{"compound": "V2O5", "space_group": "C2/m", "method": "r2SCAN+rVV10", "electron self-trapping energy [eV]": 0.32, "separation between the self-trapped electron level and the bottom of the conduction band [eV]": 0.84}
{"compound": "Rb2TiO3", "space_group": "Cmcm", "method": "DFT-r2SCAN", "electron self-trapping energy [eV]": 0.53, "separation between the self-trapped electron level and the bottom of the conduction band [eV]": 1.47, "depth of the small electron polaron state localised on titanium [eV]": 1.47}
{"compound": "CaSi4O9", "space_group": "P-1", "method": "DFT-r2SCAN", "electron self-trapping energy [eV]": 0.36, "separation between the self-trapped electron level and the bottom of the conduction band [eV]": 3.65}
{"compound": "NbSbO5", "space_group": "Cc", "method": "DFT-r2SCAN", "electron self-trapping energy [eV]": 0.30, "separation between the self-trapped electron level and the bottom of the conduction band [eV]": 0.95}
{"compound": "La2TeO6", "space_group": "P212121", "method": "DFT-r2SCAN", "electron self-trapping energy [eV]": 0.84, "separation between the self-trapped electron level and the bottom of the conduction band [eV]": 2.33, "EST (electron localised on a metal or metalloid) [eV]": 0.84}
{"compound": "Ti2Au2AgNaO6", "space_group": "Cmcm", "method": "DFT-r2SCAN", "remark": "no self-trapped carrier was found", "electron self-trapping energy [eV]": 0.00}
{"compound": "MoGa2O6", "space_group": "P42/mnm", "method": "DFT-r2SCAN", "remark": "no self-trapped carrier was found", "electron self-trapping energy [eV]": 0.00}
{"compound": "TaNaTeO6", "space_group": "P312", "method": "DFT-r2SCAN", "electron self-trapping energy [eV]": 0.28, "separation between the self-trapped electron level and the bottom of the conduction band [eV]": 1.53, "EST (electron localised on a metal or metalloid) [eV]": 0.28}